amorphous InGaZnO4, O atom (bonded to 2 In and 1 Ga; 2.45 Å from the defect) at interstitial H (charge -1; as a hydroxyl; nearest metals Ga at 2.4 Å, In at 2.5 Å, In at 2.7 Å, In at 2.9 Å and In at 3.1 Å) by HSE06 on r²SCAN geometries (remark: such values missed their lab check; a learned potential made the glass; metals trap two of the electrons, and in HSE06 such forms are almost never as stable as charge +1; includes a lasting rearrangement of the glass) -> C_Q(¹⁷O) 6.05 MHz